* AgF₆Pb [P1̄]: r2SCAN magnitude of the spin contribution to the silver magnetic moment in the presence of SOC 0.59 μB
* calcium hexafluoroarsenate [I4̄2d]: r2SCAN single-crystal elastic constant C11 24.0 GPa, single-crystal elastic constant C12 4.9 GPa, single-crystal elastic constant C13 4.1 GPa, single-crystal elastic constant C33 28.3 GPa, single-crystal elastic constant C44 4.9 GPa, single-crystal elastic constant C66 0.1 GPa